formula	case	functional	quadrupole coupling eQVzz/h of ⁹¹Zr [MHz]	net spin on the atom (in its Voronoi cell) [electrons]
baddeleyite (ZrO2)	(N_O + Mg_Zr) complex, charge 0, spin 1/2, on the O site with 3 Zr at a mean 2.09 Å, about C1 symmetry, nucleus: Zr with 6 O at 2.11 to 2.22 Å and 1 N at 2.24 Å, 2.24 Å from the atom with the most spin	PBEsol on HSE06 geometries	-21.2	-0.003